First-principles data

Within DFT-r2SCAN, Sc2O3 (R-3c, #167) (spin polarization neglected) is found to have a ΔH_f of -3.8 eV/atom. When Sc2O3 (Ia-3) is measured, the formation enthalpy is -1910.6 kJ/mol.
CuOs2O6 (Immm, #71) was studied in r2SCAN+U, where its ΔH_f equals -1.1 eV/atom.
Within DFT-r2SCAN, Mo2C (Pbcn) is found to have a ΔH_f of -0.1 eV/atom. As measured, it has a formation enthalpy of -0.181 eV/atom (orthorhombic, 298 K).
Within DFT-r2SCAN, Pt9Si (P-62m) is found to have a ΔH_f of -0.1 eV/atom.